DFT results

Calculations on NbS in P-6m2 with DFT (r2SCAN) yield an average DOS within approximately ±0.2 eV of the Fermi level of 0.606 states/eV per atom and a Fermi-surface average of v<sub>F</sub> of 5.712 10⁵ m/s.

Calculations on CuPt<sub>2</sub>W in P4/mmm with DFT (r2SCAN) yield an average DOS within approximately ±0.2 eV of the Fermi level of 0.437 states/eV per atom and a Fermi-surface average of v<sub>F</sub> of 5.722 10⁵ m/s.

Calculations on Ti2ZnGe3 in Amm2 (+2% biaxial strain in the (100) plane) with r2SCAN+SOC yield an average DOS within approximately ±0.2 eV of the Fermi level of 0.472 states/eV per atom, a ΔE vs. the undeformed cell of 7.441 meV/atom and an avg. in-plane stress (+ = tension) of 3.642 GPa.

Calculations on CaGaRh in P4/nmm with DFT (r2SCAN) yield an average DOS within approximately ±0.2 eV of the Fermi level of 0.263 states/eV per atom, a Hill shear modulus of 35.72 GPa, a Hill Young's modulus E<sub>H</sub> of 88.74 GPa, an elastic tensor component C<sub>11</sub> of 120.0 GPa, an elastic tensor component C<sub>12</sub> of 44.36 GPa and an elastic tensor component C<sub>13</sub> of 32.33 GPa.

Calculations on Ga<sub>6</sub>HfMg in P4/mmm with hybrid DFT (HSE06) yield an average DOS within approximately ±0.2 eV of the Fermi level of 0.329 states/eV per atom.

With DFT (LDA), we obtain for LaCuIn3 in I4mm an average DOS within approximately ±0.2 eV of the Fermi level of 0.322 states/eV per atom.

With DFT (PBEsol), we obtain for Pd<sub>2</sub>Si<sub>2</sub>Zr in I4/mmm an average DOS within approximately ±0.2 eV of the Fermi level of 0.539 states/eV per atom, a Hill shear modulus of 60.58 GPa, a Hill Young's modulus E<sub>H</sub> of 163.1 GPa, an elastic tensor component C<sub>11</sub> of 221.5 GPa, an elastic tensor component C<sub>12</sub> of 138.5 GPa and an elastic tensor component C<sub>13</sub> of 150.9 GPa.

Calculations on Ru<sub>2</sub>Si<sub>2</sub>Zr in I4/mmm with DFT (LDA) yield an average DOS within approximately ±0.2 eV of the Fermi level of 0.426 states/eV per atom.

With DFT (PBEsol), we obtain for IrYZn in Cmcm an average DOS within approximately ±0.2 eV of the Fermi level of 0.453 states/eV per atom, a Hill shear modulus of 51.65 GPa, a Hill Young's modulus E<sub>H</sub> of 136.8 GPa, a free-carrier plasma energy averaged over all directions of 3.874 eV, a direction-averaged ρλ of 16.88 10⁻¹⁶ Ω m² and a ν<sub>H</sub> of 0.324.

With DFT (LDA), we obtain for Ba<sub>2</sub>NiZn in R3m an average DOS within approximately ±0.2 eV of the Fermi level of 0.747 states/eV per atom and a Fermi-surface average of v<sub>F</sub> of 3.248 10⁵ m/s.

Calculations on Sn3SeS in Cmcm with hybrid DFT (HSE06) yield an average DOS within approximately ±0.2 eV of the Fermi level of 0.277 states/eV per atom.

Calculations on AsPd<sub>5</sub>Si in P4/mmm with DFT (r2SCAN) yield an average DOS within approximately ±0.2 eV of the Fermi level of 0.456 states/eV per atom, a Hill shear modulus of 44.46 GPa, a Hill Young's modulus E<sub>H</sub> of 122.9 GPa, an elastic tensor component C<sub>11</sub> of 213.3 GPa, an elastic tensor component C<sub>12</sub> of 158.5 GPa and an elastic tensor component C<sub>13</sub> of 151.3 GPa.

With DFT (r2SCAN), we obtain for Ge<sub>2</sub>Hg<sub>2</sub>Sr in I4/mmm (same cell size and shape as SrHg<sub>2</sub>In<sub>2</sub>) an average DOS within approximately ±0.2 eV of the Fermi level of 0.308 states/eV per atom.

Calculations on Cu<sub>2</sub>SnTi in P4/mmm with HSEsol yield an average DOS within approximately ±0.2 eV of the Fermi level of 0.489 states/eV per atom and a Fermi-surface average of v<sub>F</sub> of 4.577 10⁵ m/s.

Calculations on Co<sub>2</sub>GeNiSi in P-6m2 with hybrid DFT (HSE06) yield an average DOS within approximately ±0.2 eV of the Fermi level of 0.402 states/eV per atom, a Hill shear modulus of 74.76 GPa, a Hill Young's modulus E<sub>H</sub> of 200.0 GPa, an elastic tensor component C<sub>11</sub> of 309.6 GPa, an elastic tensor component C<sub>12</sub> of 226.5 GPa and an elastic tensor component C<sub>13</sub> of 99.94 GPa.

With WC, we obtain for NTi<sub>6</sub> in Cmmm an average DOS within approximately ±0.2 eV of the Fermi level of 0.802 states/eV per atom.

Calculations on Pd5Ni in P4/mmm with OFR2 yield an average DOS within approximately ±0.2 eV of the Fermi level of 1.454 states/eV per atom, a spin polarization P close to the Fermi level of -38.47 % and a maximum atom-resolved spin moment of 0.951 μB.

With DFT (LDA), we obtain for SSc<sub>2</sub>Te in P6<sub>3</sub>/mmc an average DOS within approximately ±0.2 eV of the Fermi level of 0.303 states/eV per atom.

With r2SCAN+rVV10, we obtain for Cu<sub>2</sub>NiSi in I4/mmm an average DOS within approximately ±0.2 eV of the Fermi level of 0.344 states/eV per atom and a Fermi-surface average of v<sub>F</sub> of 6.735 10⁵ m/s.

Calculations on Al<sub>2</sub>BIr<sub>6</sub> in Fm-3m with HSEsol+SOC yield an average DOS within approximately ±0.2 eV of the Fermi level of 0.389 states/eV per atom.

Calculations on AuIn<sub>2</sub> in Fm-3m (+1% (110) biaxial strain) with DFT (r2SCAN) yield an average DOS within approximately ±0.2 eV of the Fermi level of 0.335 states/eV per atom, a Fermi-surface average of v<sub>F</sub> of 12.01 10⁵ m/s, a ΔE vs. the undeformed cell of 0.864 meV/atom and an avg. in-plane stress (+ = tension) of 0.824 GPa.

With DFT (PBEsol), we obtain for InB3As4 in R3m (at 10 GPa) an average DOS within approximately ±0.2 eV of the Fermi level of 0.200 states/eV per atom.

With mBEEF, we obtain for TaIr5 in Cmmm (+0.75% biaxial strain in the (001) plane) an average DOS within approximately ±0.2 eV of the Fermi level of 0.576 states/eV per atom, a ΔE vs. the undeformed cell of 3.209 meV/atom and an avg. in-plane stress (+ = tension) of 4.940 GPa.

Calculations on TiAl3-type Pd<sub>3</sub>V ([100], [001] shear strain component = +4.5%) with DFT (r2SCAN) yield an average DOS within approximately ±0.2 eV of the Fermi level of 0.819 states/eV per atom, a Fermi-surface average of v<sub>F</sub> of 3.310 10⁵ m/s, a spin polarization P close to the Fermi level of 41.83 %, a maximum atom-resolved spin moment of 1.455 μB, a ΔE vs. the undeformed cell of 10.48 meV/atom and a τ of 5.132 GPa.

With hybrid DFT (HSE06), we obtain for CoMn in Pmma an average DOS within approximately ±0.2 eV of the Fermi level of 0.432 states/eV per atom and a Fermi-surface average of v<sub>F</sub> of 5.743 10⁵ m/s.

Calculations on C<sub>2</sub>InMo<sub>4</sub>Zn in P-6m2 with SOGGA11 yield an average DOS within approximately ±0.2 eV of the Fermi level of 0.614 states/eV per atom.

Calculations on HfRh<sub>4</sub>Zr in F-43m with r2SCAN-L yield an average DOS within approximately ±0.2 eV of the Fermi level of 1.067 states/eV per atom.

Calculations on Ga<sub>2</sub>RhRu in P4/mmm with PBEsol+SOC yield an average DOS within approximately ±0.2 eV of the Fermi level of 0.385 states/eV per atom.

Calculations on AlBaGa<sub>2</sub>Hg in I-4m2 with DFT (PBEsol) yield an average DOS within approximately ±0.2 eV of the Fermi level of 0.298 states/eV per atom, a Hill shear modulus of 35.71 GPa, a Hill Young's modulus E<sub>H</sub> of 88.22 GPa, an elastic tensor component C<sub>11</sub> of 95.32 GPa, an elastic tensor component C<sub>12</sub> of 24.79 GPa and an elastic tensor component C<sub>13</sub> of 40.99 GPa.

With DFT (r2SCAN), we obtain for CMgNiRh<sub>2</sub> in P4/mmm (-2.4% (110) biaxial strain) an average DOS within approximately ±0.2 eV of the Fermi level of 0.226 states/eV per atom, a ΔE vs. the undeformed cell of 16.32 meV/atom and an avg. in-plane stress (+ = tension) of -9.067 GPa.

With DFT (PBEsol), we obtain for CoGaRe<sub>2</sub> in F-43m an average DOS within approximately ±0.2 eV of the Fermi level of 0.468 states/eV per atom, a Fermi-surface average of v<sub>F</sub> of 3.047 10⁵ m/s, a spin polarization P close to the Fermi level of 10.01 %, a Hill shear modulus of 58.72 GPa, a Hill Young's modulus E<sub>H</sub> of 164.5 GPa and an elastic tensor component C<sub>11</sub> of 305.6 GPa.

With r2SCAN-L, we obtain for KRuO3 in P4/mmm an average DOS within approximately ±0.2 eV of the Fermi level of 0.833 states/eV per atom.